Computed values

compound  symmetry  case  measured  method  remark  specific surface energy [J/m^2]
(10-10) ε-tantalum(III) nitride surface  P-62m  15.1 Å slab  -  DFT (PBE)  -  3.27
(110) chalcopyrite copper aluminium disulphide surface  -  3.7 Å slab  -  PET-OMAD-S (machine-learned potential)  -  0.48
(10-11) alpha-elemental bismuth surface  -  7.5 Å slab  Bi (phase not stated): mean surface energy 0.5 J/m² (513 K)  optB86b-vdW  doubtful: it includes the strain energy of another functional's geometry  0.44
(001) MnP-type vanadium monoarsenide surface  Pnma  9.4 Å slab  -  DFT (PBE)  -  1.69
(11-20) CdHg2S3 surface  P3m1  8.5 Å slab  -  DFT-LDA  doubtful: it includes the strain energy of another functional's geometry  0.45
gold (Au)  Fm-3m  (111) surface, 7.1 Å slab  Au (Fm-3m): mean surface energy 1.37 J/m² (in ultra high vacuum or helium)  PBE+D4  -  1.27
Ni2AuAg  C2/m  (010) surface, 8.3 Å film  -  DFT-LDA  doubtful: it includes the strain energy of another functional's geometry  1.88
(11-20) CdHgTe2 surface  P3m1  4.6 Å slab  -  rSCAN  doubtful: it includes the strain energy of another functional's geometry  0.15
Hf2TiC3  Immm  (001) surface, 19.1 Å film  -  DFT (PBEsol)  -  3.83
In  Im-3m  (110) surface, 10.8 Å film  In (I4/mmm): mean surface energy 0.674 J/m² (high temperature, near melting point)  DFT (PBEsol)  doubtful: it includes the strain energy of another functional's geometry  0.43
(110) AlCu surface  P4/mmm  7.9 Å slab  -  WC  doubtful: it includes the strain energy of another functional's geometry  1.38
(10-10) wurtzite zinc telluride surface  -  7.4 Å slab  ZnTe (F-43m): surface energy 0.56 J/m² ((110) face, fracture energy, fracture experiments)  SevenNet-0 (machine-learned potential)  -  0.19
(100) MoSi2Ti surface  Pmn21  3.9 Å slab  -  DFT (PBE)  doubtful: it includes the strain energy of another functional's geometry  1.95
LiBGeO4  I-4  (100) surface, 4.6 Å film  -  SevenNet-l3i5 (machine-learned potential)  -  0.63
WNi  P4/mmm  (110) surface, 7.5 Å film  -  PET-OMat-S (machine-learned potential)  -  2.68
platinous sulfide (PtS)  P42/mmc  (101) surface, 9.2 Å slab  -  DFT (PBEsol)  doubtful: it includes the strain energy of another functional's geometry  0.98
(11-20) AlGa2In2P5 surface  R3m  6.0 Å slab  -  DFT (r2SCAN)  -  0.84
w-BN  P63mc  (11-20) surface, 7.7 Å film  -  DFT (r2SCAN)  doubtful: it includes the strain energy of another functional's geometry  2.34
(110) CaF2-type platinum dialuminide surface  -  12.5 Å slab  -  rev-vdW-DF2  -  1.53
(11-20) wurtzite magnesium telluride surface  -  11.5 Å slab  -  DFT (r2SCAN)  doubtful: it includes the strain energy of another functional's geometry  0.35
(111) HfRh3 surface  Pm-3m  6.8 Å slab  -  RPBE  doubtful: it includes the strain energy of another functional's geometry  2.02
Fe2GeSi  P21  (100) surface, 4.6 Å film  -  PET-OMat-S (machine-learned potential)  -  1.44
PdNiSi2  Pmn21  (100) surface, 5.1 Å film  -  DFT (PBE)  -  1.40
(100) As2GaIn2N surface  Imm2  5.8 Å slab  -  DFT (PBEsol)  -  0.54